Task: estimate the LDA result for PdKCsO2 (space group C2/m).
Answer: volume per atom 17.2 Å³/atom

Task: estimate the r²SCAN result for Sc2Co3Ga (space group R-3m) (+0.5% uniaxial strain along [1-100]).
Answer: mean transverse strain ε_trans -0.144 %

Task: estimate the LDA result for ordered In0.5Ga0.5S0.25Te0.75 (space group P3m1).
Answer: lowest q = 0 optical phonon frequency ν_opt (minus sign if imaginary) 18.41 1/cm

Task: estimate the r2SCAN+D3(BJ) result for Ge3S5Se (space group Cm) (remark: without LO-TO splitting).
Answer: top zone-centre optical mode 389 1/cm